Simulation summary

| Crystal | Space group | System | Functional | Remark | Result | experimental value |
|---|---|---|---|---|---|---|
| Pb4SnTe5 | Immm | (100) surface, 6.8 Å film | HSE03 | doubtful: the gap is so narrow that the bands may be crossed or inverted | calculated E_gap 0.06 eV | Pb0.8Sn0.2Te (alloy, Fm-3m): band gap 0.21 eV (300 K, p-type, electrolyte contact, near-surface region, capacitance-voltage extrapolation) |
| Zn₄SeTe₃ | Pmm2, No. 25 | neutral Te vacancy defect (site 1 of 2), supercell of 32 atoms | DD-RSH-CAM | - | calculated largest Eg near the Fermi energy 2.302 eV; calculated energy gap between occupied and unoccupied states 2.302 eV | - |
| MoCoNi₂ | I4/mmm, No. 139 | neutral H in an interstitial position, supercell of 36 atoms | r2SCAN+rVV10 | - | average DOS within approximately ±0.4 eV of the Fermi level 0.981 states/eV per atom | - |
| copper(I) tetracyanoborate (CuBC₄N₄) | P-43m, No. 215 | Cl incorporated on the N sublattice, 1-in-16 replacement | PBEsol | - | substitution energy E_sub 2.93 eV | - |
| NaLuPo₂ | R-3m, No. 166 | (11-20) surface plane, 6.6 Å slab | PBEsol | - | VBM depth below vacuum 4.17 eV | - |
| Mg₂Pd₂In₃ | C2/m, No. 12 | (100) surface plane, 13.7 Å slab | PBEsol | doubtful | average DOS within approximately ±0.2 eV of the Fermi level 0.467 states/eV per atom | - |
| Ti₄N₄SO | Cm, No. 8 | - | PBEsol | doubtful | hole effective mass (harmonic mean over directions) 3.291 m_e | - |
| Zr₄CN₃ | P-1, No. 2 | B incorporated on the C sublattice, 1-in-4 replacement | r2SCAN | - | average DOS within approximately ±0.4 eV of the Fermi level 0.277 states/eV per atom | - |